Simulation summary

r²SCAN+rVV10//rev-vdW-DF2 run on decomposition of adsorbed BH2N(C(CH3)(NCH3))(CH3) to adsorbed BHN(C(CH3)(NCH3))(CH3) and adsorbed H over Ru(10-15) (remark: the same calculation in rev-vdW-DF2 missed its lab check) finished: intrinsic activation energy of the surface step, from the adsorbed reactant = 0.13 eV, apparent activation energy relative to the gas-phase reactant = -3.98 eV
rev-vdW-DF2 run on elementary step CH3NHCH* + * → CH3NHC* + H* on Mo(110) (remark: this method missed its lab check) finished: intrinsic activation energy of the surface step, from the adsorbed reactant = 0.34 eV